Simulation summary

1. SiHCl3* → SiHCl2* + Cl* on Si-terminated tetragonal MoSi2(112) with 16.9 preadsorbed Si atoms/nm², 1.24 nm² cell: rev-vdW-DF2 (remark: the layer has a lower arrangement that the search missed; the surface itself rearranges; counts from the reactant's rearranged layer; the top may be too high, as its layer is in a higher form than the reactant's) Cl-Si bond length in the transition state (breaking bond) 2.21 Å, imaginary frequency of the transition state (magnitude, rigid slab) 90 cm-1, net QTAIM charge on the adsorbate in the transition state -0.23 e, ZPE correction to Ea,fwd -0.03 eV
2. dissociation of adsorbed SiCl4 into SiCl3* and Cl* on Si-terminated WSi2(112) (tetragonal phase) bearing 4.0 N(CH3)2 per nm², 1.24 nm² cell: rev-vdW-DF2 (remark: the barrier may be too low, as DFT didn't follow the whole path) Cl-Si bond length in the transition state (breaking bond) 2.80 Å, imaginary frequency of the transition state (magnitude, rigid slab) 23 cm-1, net QTAIM charge on the adsorbate in the transition state -0.84 e, ZPE correction to Ea,fwd -0.05 eV
3. SiCl2* dissociation into SiCl* and Cl* on Si-terminated Mo3Si(110) with 14.8 preadsorbed N atoms per nm², 1.35 nm² cell: rev-vdW-DF2 (remark: the layer has a lower arrangement that the search missed; the surface itself rearranges; may include a further rebuilding of the surface) Cl-Si bond length in the transition state (breaking bond) 2.70 Å, imaginary frequency of the transition state (magnitude, rigid slab) 120 cm-1, net QTAIM charge on the adsorbate in the transition state -0.35 e, ZPE correction to Ea,fwd -0.02 eV